We ran r2SCAN on ZnSe (F-43m) with In on 3.12% of the Zn sites (6.9×10²⁰ cm⁻³) (periodic array of neutral dopants, at the undoped r2SCAN lattice, no spin-orbit coupling) (remark: not checked against measurements; its carriers are neither clearly free nor bound) and found that its change in VBM energy due to doping, with the host atom cores as reference is -0.011 eV, its valence-band-edge spectral weight after doping is 99 %, its fraction of the valence band edge state on indium is 0.4 % and its valence band edge spin splitting (minority minus majority) is 0.008 eV.

We ran LAK on r2SCAN geometries on GaP (F-43m) with Si on 1.56% of the P sites (3.9×10²⁰ cm⁻³) (periodic array of neutral dopants, at the undoped r2SCAN lattice, no spin-orbit coupling) (remark: not checked against measurements) and found that its change in VBM energy due to doping, with the host atom cores as reference is 0.127 eV, its valence-band-edge spectral weight after doping is 82 %, its fraction of the valence band edge state on silicon is 5.8 %, its ΔE_CBM (doped minus undoped, host cores aligned) is 0.022 eV, its band-unfolding weight of the CBM state is 99 % and its Si character of the CBM is 0.3 %.

When BAs (space group F-43m) doped with Si to 1.1×10²¹ cm⁻³ (3.12% substitution of As) (regularly spaced neutral dopants, constrained to the pristine r2SCAN cell, no SO coupling) is calculated with LAK on r2SCAN geometries (remark: not checked against measurements), the change in VBM energy due to doping, with the host atom cores as reference is 0.121 eV, the valence-band-edge spectral weight after doping is 98 %, the fraction of the valence band edge state on silicon is 2.6 %, the ΔE_CBM (doped minus undoped, host cores aligned) is 0.070 eV, the band-unfolding weight of the CBM state is 99 % and the Si character of the CBM is 1.0 %.

We ran r2SCAN on Ta-doped InGaZnO4 (R3m, 4% of In sites, 4.9×10²⁰ cm⁻³) (Ga and Zn ordered into separate layers, periodic impurities in the neutral charge state, lattice vectors from r2SCAN before doping, SOC off) (remark: not checked against measurements) and found that its change in VBM energy due to doping, with the host atom cores as reference is 0.010 eV, its valence-band-edge spectral weight after doping is 99 %, its fraction of the valence band edge state on tantalum is 0.0 %, its ΔE_CBM (doped minus undoped, host cores aligned) is -0.014 eV, its band-unfolding weight of the CBM state is 99 % and its Ta character of the CBM is 0.7 %.

When InAlP2 (space group P-4m2) in which Sn replaces 3.12% of the In atoms (3.4×10²⁰ cm⁻³) (periodically doped ordered alloy, neutral impurities, r2SCAN cell parameters from before doping, excluding SOC) is calculated with TASK on r2SCAN geometries (remark: not checked against measurements; its carriers are neither clearly free nor bound), the change in VBM energy due to doping, with the host atom cores as reference is -0.014 eV, the valence-band-edge spectral weight after doping is 99 %, the fraction of the valence band edge state on tin is 0.2 %, the valence band edge spin splitting (minority minus majority) is 0.003 eV, the ΔE_CBM (doped minus undoped, host cores aligned) is -0.039 eV and the band-unfolding weight of the CBM state is 98 %.

When GaN (P63mc) with Mn on 2.78% of the Ga sites (1.2×10²¹ cm⁻³) (periodic array of neutral dopants, at the undoped r2SCAN lattice, site symmetry 3m, no spin-orbit coupling) is calculated with LAK on r2SCAN geometries (remark: not checked against measurements), the change in VBM energy due to doping, with the host atom cores as reference is -0.079 eV, the valence-band-edge spectral weight after doping is 81 %, the fraction of the valence band edge state on manganese is 1.5 %, the valence band edge spin splitting (minority minus majority) is 0.048 eV, the ΔE_CBM (doped minus undoped, host cores aligned) is 0.052 eV and the band-unfolding weight of the CBM state is 99 %.

When GaP (space group F-43m) doped with Be to 1.5×10²¹ cm⁻³ (6.25% substitution of Ga) (regularly spaced neutral dopants, constrained to the pristine r2SCAN cell, no SO coupling) is calculated with LAK on r2SCAN geometries (remark: not checked against measurements), the change in VBM energy due to doping, with the host atom cores as reference is 0.100 eV, the valence-band-edge spectral weight after doping is 99 %, the fraction of the valence band edge state on beryllium is 1.2 %, the ΔE_CBM (doped minus undoped, host cores aligned) is 0.106 eV, the band-unfolding weight of the CBM state is 98 % and the Be character of the CBM is 1.1 %.

We ran TASK on r2SCAN geometries on GaP (space group F-43m) doped with Ge to 1.5×10²¹ cm⁻³ (6.25% substitution of P) (regularly spaced neutral dopants, constrained to the pristine r2SCAN cell, no SO coupling) (remark: not checked against measurements) and found that its change in VBM energy due to doping, with the host atom cores as reference is 0.344 eV, its valence-band-edge spectral weight after doping is 85 %, its fraction of the valence band edge state on germanium is 13 %, its ΔE_CBM (doped minus undoped, host cores aligned) is 0.091 eV, its band-unfolding weight of the CBM state is 98 % and its Ge character of the CBM is 1.4 %.

We ran HSE06 on r2SCAN geometries on Zn2SnO4 (P4122):Hf_Sn 12.5%, 1.5×10²¹ cm⁻³ (regularly spaced neutral dopants, constrained to the pristine r2SCAN cell, no SO coupling) (remark: not checked against measurements) and found that its change in VBM energy due to doping, with the host atom cores as reference is -0.005 eV, its valence-band-edge spectral weight after doping is 99 %, its fraction of the valence band edge state on hafnium is 0.1 %, its ΔE_CBM (doped minus undoped, host cores aligned) is 0.153 eV, its band-unfolding weight of the CBM state is 96 % and its Hf character of the CBM is 0.9 %.

We ran r2SCAN on GaSb (F-43m) with Tl on 3.12% of the Ga sites (5.5×10²⁰ cm⁻³) (periodic array of neutral dopants, at the undoped r2SCAN+rVV10 lattice, no spin-orbit coupling) (remark: not checked against measurements) and found that its change in VBM energy due to doping, with the host atom cores as reference is 0.027 eV, its valence-band-edge spectral weight after doping is 98 %, its fraction of the valence band edge state on thallium is 1.1 %, its ΔE_CBM (doped minus undoped, host cores aligned) is 0.001 eV, its band-unfolding weight of the CBM state is 100 % and its Tl character of the CBM is 1.1 %.

When boron-doped diamond (Fd-3m, 3.12% of C sites substituted, 5.5×10²¹ cm⁻³) (regularly spaced neutral dopants, constrained to the pristine r2SCAN cell, no SO coupling) is calculated with r2SCAN (remark: not checked against measurements), the change in VBM energy due to doping, with the host atom cores as reference is 0.397 eV, the valence-band-edge spectral weight after doping is 94 %, the fraction of the valence band edge state on boron is 6.1 %, the ΔE_CBM (doped minus undoped, host cores aligned) is 0.261 eV, the band-unfolding weight of the CBM state is 98 % and the B character of the CBM is 2.2 %.

When diamond (Fd-3m) with Si on 1.56% of the C sites (2.8×10²¹ cm⁻³) (periodic array of neutral dopants, at the undoped r2SCAN lattice, no spin-orbit coupling) is calculated with TASK on r2SCAN geometries (remark: not checked against measurements), the change in VBM energy due to doping, with the host atom cores as reference is 0.125 eV, the valence-band-edge spectral weight after doping is 95 %, the fraction of the valence band edge state on silicon is 3.1 %, the ΔE_CBM (doped minus undoped, host cores aligned) is -0.029 eV, the band-unfolding weight of the CBM state is 97 % and the Si character of the CBM is 3.6 %.

When Sn-doped MgZnO2 (Pmc2₁), 6.25% Sn_Mg, 1.3×10²¹ cm⁻³ (periodically doped ordered alloy, neutral impurities, r2SCAN cell parameters from before doping, excluding SOC) is calculated with r2SCAN (remark: not checked against measurements), the change in VBM energy due to doping, with the host atom cores as reference is -0.014 eV, the valence-band-edge spectral weight after doping is 90 % and the fraction of the valence band edge state on tin is 0.1 %.

When S-doped 4H-SiC (P6₃mc, 3.0×10²¹ cm⁻³, 6.25% of Si sites substituted) (periodically repeated neutral dopants, k site coordinated by 4 C, r2SCAN lattice constants of the pristine host, site symmetry m, no SOC) is calculated with r2SCAN (remark: not checked against measurements), the change in VBM energy due to doping, with the host atom cores as reference is 0.015 eV, the valence-band-edge spectral weight after doping is 82 %, the fraction of the valence band edge state on sulfur is 3.6 %, the ΔE_CBM (doped minus undoped, host cores aligned) is -0.048 eV, the band-unfolding weight of the CBM state is 88 % and the S character of the CBM is 10 %.

When Mn-doped 4H-SiC (P6₃mc, 1.3×10²¹ cm⁻³, 2.78% of Si sites substituted) (charge-neutral periodic doping, quasicubic site bonded to 4 carbon atoms, cell fixed to the undoped r2SCAN lattice, dopant site symmetry 3m, no spin-orbit interaction) is calculated with r2SCAN (remark: not checked against measurements; another form is close in energy, and other methods may prefer it), the change in VBM energy due to doping, with the host atom cores as reference is -0.106 eV, the valence-band-edge spectral weight after doping is 83 %, the fraction of the valence band edge state on manganese is 1.7 %, the valence band edge spin splitting (minority minus majority) is 0.035 eV, the ΔE_CBM (doped minus undoped, host cores aligned) is -0.025 eV and the band-unfolding weight of the CBM state is 59 %.

We ran HSE06 on r2SCAN geometries on MgZnO2 (Pmc21) with Ga on 6.25% of the Mg sites (1.3×10²¹ cm⁻³) (ordered alloy, periodic array of neutral dopants, at the undoped r2SCAN lattice, no spin-orbit coupling) (remark: not checked against measurements) and found that its change in VBM energy due to doping, with the host atom cores as reference is -0.047 eV, its valence-band-edge spectral weight after doping is 97 %, its fraction of the valence band edge state on gallium is 0.2 %, its ΔE_CBM (doped minus undoped, host cores aligned) is -0.305 eV, its band-unfolding weight of the CBM state is 97 % and its Ga character of the CBM is 3.7 %.